Simulation summary

| compound | symmetry | system | functional | remark | result |
|---|---|---|---|---|---|
| MoO3-II | No. 11 | Bi dopant on a Mo site, 1 out of 8 | HSE | doubtful: it includes the strain energy of another functional's geometry | substitutional energy 7.78 eV |
| bridgmanite (MgSiO3) | Pnma | Cu substituting for Mg, 1 in 8 | r²SCAN | - | substitutional energy 5.42 eV |
| HgTl2Br4 | No. 12 | (110)-oriented surface, 8.4 Å thick | AM05 | - | CBM depth below vacuum 3.17 eV |
| V2Nb4CN5 | No. 156 | - | HSE | - | density of states within about 0.4 eV of the Fermi energy 0.223 states/eV per atom |